compound  symmetry  case  functional  remark  result
tantalum at a Σ7 (321)[-111] symmetrical tilt grain boundary in face-centered cubic rhodium  -  GB solute coverage = 1.23 atoms nm⁻²  RPBE  the same calculation in r2SCAN missed its lab check  segregation energy from its most stable site in bulk Rh (negative if bound) (most stable site) -0.05 eV
gaseous Fe(C2Me2)(CO)4  -  name: (2-butyne)tetracarbonyliron  B2GP-PLYP-D3(BJ)//ωB97X-D3(BJ)  not checked against measurements; the double hybrid and the other functionals disagree; spin-contaminated  adiabatic electron affinity (the anion is in loosely held pieces) -0.30 eV
hydroxylated monoclinic HfO2(-111), with 2.3 terminal OH and 2.3 bridging OH per nm²  -  C atom (bonded to O and 2 C; one of 2 alike) of intact adsorbed 2,2,6,6-tetramethyl-3,5-heptanedione (enol), coverage 0.57 per nm²  PBEsol ΔSCF on r2SCAN+rVV10 geometries  its lab check passed, but had no case like this; at best metastable, as a reacted form is lower; less sure, as electrons probably drifted into a level that the hole pulls down  core-level C 1s binding energy (from the vacuum level of the adsorbate-free surface, calibrated to one measured line) 292.39 eV
a-Hf2Si2O5N2  -  reaction Si-O + H2 → Si-H + H-O of one molecule with one Si-O bond, at one 1.59 Å bond picked as typical, with the attacked Si bonded to 2 O and 2 N, and the leaving O to 1 Si and 1 Hf at an angle of 171° to the bond  r2SCAN+rVV10  this method missed its lab check on reaction energies; a learned potential made the glass; the search is unsure in glasses with a metal; the attacked bond doesn't fully break  free energy of reaction (each gas at 1 bar, 25 °C) 1.84 eV; free energy of reaction (each gas at 1 bar, 400 °C) 2.33 eV; free energy of reaction (each gas at 1 bar, 900 °C) 2.99 eV
2H-MoS2  P63/mmc  F on S's site next to O on S's site, 2H polytype, at the measured lattice, charge 0, Cs symmetry, local vibrational mode: the highest of 4  r²SCAN  -  share of the mode's kinetic energy (on the defect's O) 0.77; share of the mode's kinetic energy (on the defect's F) 0.10; share of the mode's kinetic energy (on a Mo 2.02 Å from the defect's O) 0.04; share of the mode's kinetic energy (on a Mo 2.04 Å from the defect's O) 0.03; share of the mode's kinetic energy (on a Mo 2.05 Å from the defect's O) 0.03; angle of the motion from the c axis (for the defect's O) 4 degrees
polar orthorhombic (Pca21) HfO2 with Sc on 6.25% of the cation sites and Mo on 3.12% of the cation sites  -  zero stress, single Hf29Sc2MoO64 SQS, homogeneous polarization switching via the tetragonal phase  r²SCAN  not checked against measurements  switching barrier 66.9 meV per formula unit; energy of the reversed state relative to the start, with the dopants left in place -1.7 meV per formula unit; spontaneous polarization (half the charge switched along c) 51.6 μC/cm²
amorphous In-Zn oxide (In:Zn = 5:1)  -  In atom (bonded to 5 O; 2.51 Å from the defect) at an O vacancy (charge +2; the missing O was bonded to 3 In; nearest metals In at 2.3 Å, In at 2.5 Å, In at 3.0 Å, In at 3.6 Å and In at 3.7 Å)  HSE06 on r2SCAN geometries  such values missed their lab check, which had only other elements; a learned potential made the glass; includes a lasting rearrangement of the glass  quadrupole coupling C_Q of ¹¹⁵In 321 MHz
amorphous In-Ga-Zn oxide (In:Ga:Zn = 3:1:1)  -  O atom (bonded to 2 In and 2 Zn; 3.58 Å from the defect) at interstitial H (charge +1; as a hydroxyl; nearest metals In at 2.4 Å, Zn at 2.5 Å, Zn at 2.6 Å, In at 2.6 Å and In at 2.6 Å)  r²SCAN  not checked against measurements; a learned potential made the glass; without the cell's charged background, about 0.2 eV higher per unit of positive charge; with the core hole its sign may differ  initial-state O 1s binding-energy shift (relative to its element's mean in the defect-free film) 0.00 eV; initial-state O 1s binding-energy shift (relative to the same atom without the defect) 0.25 eV
Si3H8* → SiH3SiH2SiH2* + H* on the Si-terminated CoSi2(111) surface with 1.3 iPr-amd/nm² preadsorbed  -  1.49 nm² cell, iPr-amd: N,N'-diisopropylacetamidinate  rev-vdW-DF2  this method missed its lab check on clean surfaces' barriers; the clean surface's cell may differ in width; the clean surface's value is doubtful  energy of the transition state less that on the clean surface, both relative to the gas 0.37 eV
orthorhombic tantalum(V) nitride  -  scandium substituting for tantalum, Wyckoff 4c, CN = 6 (N), d_avg = 2.08 Å  DD-RSH-CAM  -  zero phonon line (electron capture at charge +3) 1.41 eV; relaxation energy (electron capture at charge +3) 0.79 eV; mean phonon energy (electron capture at charge +3) 124 meV; classical barrier to nonradiative capture (electron capture at charge +3) 0.12 eV
rock salt Al0.75Sc0.25N with compensating vacancies on 2.08% of the cation sites and compensating vacancies on 2.08% of the N sites  -  stress-free, Al35Sc12N47 SQS supercell, one configuration  r2SCAN+rVV10  -  effective coordination number of Al 5.7; mean bond length of Al 2.045 Å; effective coordination number of Sc 5.7; mean bond length of Sc 2.152 Å; effective coordination number of N 5.6; mean bond length of N 2.067 Å
the reaction Al(acac)Cl2* → Al(acac)Cl* + Cl* on Al-terminated NiAl(100)  -  acac: acetylacetonate  optB88-vdW//rev-vdW-DF2  the same calculation in rev-vdW-DF2 missed its lab check  energy of the transition state relative to the gas-phase reactant -3.62 eV
Si(100)-2×1 with both atoms of every dimer capped by a single H  -  reaction Si-H* + Fe(iPr-amd)2 → Si-Fe(iPr-amd)* + HiPr-amd (ligand exchange on a hydrogen-ended surface; iPr-amd = N,N'-diisopropylacetamidinato), surface supercell of 1.18 nm²  transition-state theory on rev-vdW-DF2//r2SCAN+rVV10  not checked against measurements; crowded by its periodic images; the products lie above the transition state  log10 of the rate constant of crossing the barrier in s⁻¹ (from the adsorbed state, 100 °C) 5.6; log10 of the rate constant of crossing the barrier in s⁻¹ (from the adsorbed state, 200 °C) 7.0; log10 of the rate constant of crossing the barrier in s⁻¹ (from the adsorbed state, 300 °C) 8.0; log10 of the rate constant of crossing the barrier in s⁻¹ (from the adsorbed state, 400 °C) 8.7
alpha-quartz germanium dioxide  -  silicon–hafnium complex (Si_Ge–Hf_Ge), charge 0, C1 symmetry, local vibrational mode: the 2nd highest of 9, mainly a stretch of O-Si  r²SCAN  may lie within the host's longitudinal optical band  share of the mode's kinetic energy (on an O 1.61 Å from the defect's Si) 0.41; share of the mode's kinetic energy (on an O 1.62 Å from the defect's Si) 0.30; share of the mode's kinetic energy (on the defect's Si) 0.14
amorphous 1:4:1 indium-gallium-zinc oxide  -  Ga atom (bonded to 4 O; 3.05 Å from the defect) at an O vacancy (charge +2; the missing O was bonded to 1 In, 1 Ga and 1 Zn; nearest metals Ga at 2.0 Å, Zn at 2.3 Å, In at 2.8 Å, Ga at 3.1 Å and Zn at 3.1 Å)  HSE06 on r2SCAN geometries  such values missed their lab check; a learned potential made the glass; includes a lasting rearrangement of the glass  quadrupole coupling C_Q of ⁷¹Ga 9.6 MHz
alpha-alumina  -  hydrogen–silicon complex (H_i–Si_Al), total magnetic moment 1 μB for q = -1 and 0 μB for q = -2, metastable configuration at q = -2  HISS + one-dimensional multiphonon theory with HSE06 coupling  such values missed their lab check badly, and real capture can be far faster  direct multiphonon capture cross-section at 300 K (electron capture at charge -1) 2.4e-16 cm²
chlorine-doped c-SrTiO3 (Pm-3m) (Cl on 2.08% of O sites, 1.0×10²¹ Cl atoms per cm³)  -  periodic neutral impurities, r2SCAN lattice of the undoped host, spin-orbit coupling neglected  r²SCAN  the same calculation in HSE06 missed its lab check; forms that distort the whole host were lower  theoretical change in the band gap (undoped host with as many electrons in jellium) 0.088 eV; optical effective mass (undoped host with as many electrons in jellium) 0.740 m_e; unscreened plasma energy (undoped host with as many electrons in jellium) 1.40 eV
reaction HfCpNCl* + H* → HfCpN* + HCl* on Hf/N-terminated HfN(100)  -  -  rev-vdW-DF2  this method missed its lab check; only an estimate, as no saddle converged; a reactant or product has no intact minimum  activation barrier from the separately adsorbed reactants 3.57 eV
OH-terminated amorphous SiO2 (4.1 OH nm⁻²)  -  band of the Hf-N stretch of N bonded to two C and Hf (mixed with the N-C stretch of CH3 bonded to N; one mode per cell) at the reacting site before the step (O)2Hf(NEtMe)2* + H2O → (O)2Hf(NEtMe)(OH)* + HNEtMe (earlier: Hf(NEtMe)4 binds at O-H and loses NEtMe as HNEtMe, then the grafted group loses NEtMe as HNEtMe to another O-H), simulation cell of 1.5 nm²  rev-vdW-DF2  such values missed their lab check in r2SCAN+rVV10; one small patch, and a learned potential made the glass  harmonic wavenumber 523 cm-1
β-phase Ga2O3(-201) with an amorphous Al2O3 overlayer  -  added F atom (bonded to 2 Al at 1.78 to 1.79 Å with an angle of 152°; 1.2 Å into the amorphous Al2O3 from the interface) at an O vacancy with added 2 F (charge 0; 0.9 Å into the amorphous Al2O3 from the interface) in a stack  PBEsol ΔSCF on HSE06 geometries  atoms' shifts narrowly missed their lab check; one small model of the interface; the glass has partly ordered  core-level F 1s binding energy (from the valence band maximum of β-Ga2O3, calibrated to one measured line) 684.15 eV
amorphous 3:1:2 indium-gallium-zinc oxide  -  O atom (bonded to 4 In; to 3 In without the defect; 2.63 Å from the defect) at an O vacancy with one H 2.0 Å away (charge -1; as H on metal; the missing O was bonded to 3 In; the metals nearest to the vacant site are In at 1.7 Å, In at 1.7 Å, In at 2.2 Å, Ga at 3.6 Å and Ga at 3.6 Å)  r²SCAN  such values missed their lab check; a learned potential made the glass; metals trap two of the electrons, and in HSE06 such forms are almost never as stable as charge +1  quadrupole coupling C_Q of ¹⁷O 3.36 MHz; field-gradient asymmetry η 0.66
h-boron nitride  -  nitrogen–beryllium complex (N_B–Be_B), at the measured lattice, charge 0, spin 1/2, about Cs symmetry, nucleus: B with 3 N at 1.43 to 1.48 Å, 2.47 Å from the atom with the most spin  r2SCAN on HSE06 geometries  -  quadrupole coupling eQVzz/h of ¹¹B 3.46 MHz; net spin on the atom (in its Voronoi cell) 0.011 electrons
elementary step CoH(PF3)4* + * → Co(PF3)4* + H* on Co(0001)  -  -  harmonic transition-state theory on RPBE//rev-vdW-DF2  it probably has a faster way to split; the reactant is unbound in this method, so this means little  log10 of the forward rate constant in s⁻¹ (200 °C) 3.1; log10 of the forward rate constant in s⁻¹ (300 °C) 4.6; log10 of the forward rate constant in s⁻¹ (400 °C) 5.7
cubic Y2O3  Ia-3  Al on Y's site next to Hf on Y's site, charge 0, spin 1/2, on the Y site with 6 O at a mean 2.28 Å and the Y site with 6 O at a mean 2.28 Å, about C1 symmetry, nucleus: Y with 6 O at 2.24 to 2.38 Å, 3.79 Å from the atom with the most spin  PBEsol on HSE06 geometries  -  net spin on the atom (in its Voronoi cell) 0.102 electrons
initially clean Cu(110) with 1.4 H atoms added per nm²  -  recoil ejection of CuH from the surface, recoil of 4.787 eV along the outward normal given to the entire CuH group with the ligands it shares with neighbours, 7 Cu–Cu and 2 H–Cu surface bonds, Cu 0.51 Å beneath the top atom, cell area 0.72 nm², 0 K, one trajectory  r2SCAN molecular dynamics  -  gain in potential energy (at 151.06 fs) 3.99 eV; gain in potential energy (at 195.06 fs) 4.12 eV
T-phase (P4mm) PbZr0.5Ti0.5O3 (001) layer between two grounded Rh (001) contacts  -  16 cation planes thick, ending in (Zr,Ti)O2 below and PbO above, ordered alloy, fcc Rh strained to fit the film, single domain, polarized toward the top interface, at the interface that the polarization points away from  r2SCAN+rVV10  not checked against measurements; the electrode is strained by up to 6.0%  distance from the film's outermost cations to the electrode's first plane 2.43 Å; buckling of the electrode's first plane 0.41 Å; Bader charge of the nearer half of the electrode 1.89 e/nm²; mean Bader charge of the film's outermost O -1.16 e; greatest height of the film's O beyond its outermost cations 0.33 Å
the reaction SiH3N(CH3)2* → N(CH3)2* + SiH3* on Si-terminated NbSi2(10-12) precovered with 16.9 Nb per nm²  -  1.53 nm² cell  rev-vdW-DF2  this method missed its lab check on clean surfaces' barriers; the surface itself rearranges; counts from the reactant's rearranged layer; the layer is metastable; only an estimate, as no saddle converged; the clean surface's value is doubtful  energy of the transition state less that on the clean surface, both relative to the gas -1.67 eV
the product complex of the gas-phase silylation MoCp2Cl2 + SiH4 → Mo(SiH3)CpCl2 + CpH  -  singlet  ωB97M-V//ωB97X-D3(BJ)  not checked against measurements  enthalpy at 298 K relative to the separated reactants 51.0 kJ/mol
cubic silicon carbide  F-43m  Si-site V at the Si core of the 90° Lomer dislocation, Burgers vector 1/2⟨110⟩, line along ⟨110⟩, glide plane (001), core structure: 5/7 ring, one defect per 12.3 Å of line  dielectric-dependent r2SCAN hybrid on r2SCAN geometries  the same calculation in r2SCAN missed its lab check in Si; the crystal between the cell's cores is strongly sheared  binding energy to the dislocation (positive if they attract, Fermi level at mid-gap, charge 0 at the core and +1 in the bulk) 1.08 eV
product complex for the gas-phase ligand-exchange reaction SnHCl + AlH3 → SnH2 + AlH2Cl  -  singlet state  r2SCAN-D4//ωB97X-D3(BJ)  not checked against measurements  enthalpy at 298 K relative to the separated reactants -186.5 kJ/mol
amorphous 2:1:2 indium-gallium-zinc oxide  -  In atom (bonded to 6 O at 2.07 to 2.45 Å), defect-free, melt-quenched sample 7  r2SCAN with semicore states  such values missed their lab check, which had only other elements; a learned potential made the glass  quadrupole coupling C_Q of ¹¹⁵In -348 MHz
gas-phase ligand exchange between Hf(CH3)2Cl2 and Al(CH3)3 to form Hf(CH3)3Cl and Al(CH3)2Cl  -  -  collision-limit rate theory on PBE0-D3(BJ)//ωB97X-D3(BJ)  not checked against measurements; no saddle was found, and the real rate may be far lower; a second search found a slower path, over a saddle  log10 of an upper bound on the rate constant in cm³ molecule⁻¹ s⁻¹ (100 °C, high-pressure limit) -13.6; log10 of an upper bound on the rate constant in cm³ molecule⁻¹ s⁻¹ (200 °C, high-pressure limit) -12.5; log10 of an upper bound on the rate constant in cm³ molecule⁻¹ s⁻¹ (300 °C, high-pressure limit) -11.8; log10 of an upper bound on the rate constant in cm³ molecule⁻¹ s⁻¹ (400 °C, high-pressure limit) -11.3